DFT results

Crystal  Space group  Theory  Surface energy [J/m²]
(10$\bar{1}$0) hexagonal Co$_{2}$Er$_{3}$Ga$_{4}$ surface  P$\bar{6}$  r2SCAN  1.45